Simulation summary

With r2SCAN meta-GGA, we obtain for a pair of In_La and La_In antisite defects in LaIrIn (space group P-62m) (charge: 0) an energy required to interchange two atoms on nearby lattice sites of 1.43 eV.

Calculations on the (013) surface of DySBr (space group Pmmn) (ending in Br over Dy, Br, 2 S, Dy and Br, from the bulk band edges) with r²SCAN+rVV10 (remark: 4f levels left out) yield an electron affinity χ of 3.80 eV.

Calculations on F at the O position in ordered inverse spinel dizinc titanate (Wyckoff 8d, x = 0.02, y = 0.26, z = 0.25) with r²SCAN with HSE06 band edges (remark: further charges may be stable) yield a zero-phonon energy for hole capture at a centre of charge 0 of 3.54 eV, a lattice relaxation energy for hole capture by the 0 charge state of 0.83 eV, an avg. phonon energy (h⁺ capture at q = 0) of 67 meV, a Huang–Rhys factor (lower bound) for hole capture in the 0 charge state of 12.3, a classical hole capture barrier (q = 0) of 2.23 eV and an emission maximum assuming radiative hole capture by a center of charge 0 of 2.71 eV.

With r²SCAN+rVV10 with HSE06 band edges, we obtain for O at the P position in orthorhombic silicon monophosphide (at (0, 0.11, 0.35), Wyckoff 4a) an unpaired-spin count for q = +1 of 0.00, an unpaired-spin count for q = 0 of 1 and an unpaired-spin count for q = -1 of 0.00.